First-principles data

compound  case  theory  remark  result
oxygen-vacancy–nitrogen complex near the interface of an amorphous Al2O3 film on amorphous In3GaZn2O8  z = 5.2 Å into amorphous Al2O3, with z = 0 at interface 1  DFT (r2SCAN)  one site in one model; the same calculation in HSE06 missed its lab check  transition level above valence band of amorphous In3GaZn2O8 (+1/0) 0.43 eV
an O vacancy with 2 La in place of 2 Hf beside it near the interface of amorphous HfO2 on amorphous In3GaZn2O8  0.1 Å into the amorphous HfO2 from interface 1  hybrid DFT (HSE06)  one site in one model; a metastable level; this method missed its lab check  transition level above valence band of amorphous In3GaZn2O8 (+2/+1) 1.33 eV; transition level above valence band of amorphous In3GaZn2O8 (+1/0) 0.71 eV